First-principles data

GGA-PBEsol run on Ag2BiO3 (Pc), O(i)^×, calculated in a cell of 24 atoms finished: maximum displacement of a host atom from its unrelaxed position = 0.869 Å
GGA-PBEsol run on ordered In0.5Al0.5Sb (I-42d) finished: theoretical minimum vertical band gap = 0.544 eV
LDA run on LaYTa2O8 (P2) finished: electron effective mass = 1.62 m0
GGA-PBEsol run on ScNbSi4 (I4/mmm), W(Nb), 1/4 substitution finished: lattice constant a = 5.079 Å, cell parameter along the c axis = 7.883 Å, average distance from the dopant site to its 8 nearest neighbors = 2.628 Å, lattice volume change on a per-atom basis = -0.903 %
MEAM (force field) run on fcc iridium (Fm-3m), (001) face, 13.4 Å thick film finished: surface energy γ = 2.91 J m⁻²
RPBE run on TiTa (Cmmm) finished: electronic DOS in a window of about ±0.2 eV centered on the Fermi energy = 1.701 states/eV per atom, average band velocity magnitude at EF = 3.657 10⁵ m/s
SCAN run on AlGa2B3N6 (Cm) finished: theoretical minimum vertical band gap = 4.292 eV
r²SCAN run on HfZr4TiN6 (Cm), Se substituting for N (site 4 of 6), 16.7% Se finished: electronic DOS in a window of about ±0.4 eV centered on the Fermi energy = 0.372 states/eV per atom
GGA-PBE run on palladium monosilicide (P213) finished: formation energy per atom = -0.37 eV per atom; vs measured: PdSi (Pnma): formation enthalpy = -57.7 kJ/mol (298 K)
SevenNet-0 (machine-learned potential) run on TiWMoNi (F-43m) finished: V/N = 14.6 Å^3/atom
r²SCAN run on GeCSi4 (P-1), (110) surface, 9.2 Å film finished: valence band maximum below the vacuum level = 4.94 eV
GGA-PBE run on In, (0001) film, about 14 Å thick finished: electronic DOS in a window of about ±0.2 eV centered on the Fermi energy = 0.586 states/eV per atom